First-principles data

Crystal  Case  Functional  Remark  Thermodynamic charge-state transition energy (0/-1) measured from the valence band top of amorphous InGaZnO4 [eV]  Thermodynamic charge-state transition energy (-1/-2) measured from the valence band top of amorphous InGaZnO4 [eV]
interstitial O near the interface of amorphous SiO2 on amorphous InGaZnO4 (model 2)  1.9 Å into the amorphous SiO2 from interface 2, bonded to 1 O at charge +1, bonded to 1 In + 1 Si at charge -2  r2SCAN  one site in one model; a metastable level in HSE06; includes a wider rearrangement of the stack; the defect moves or rebonds away from this site; not converged with the cell's size; the same calculation in HSE06 missed its lab check  1.10  0.35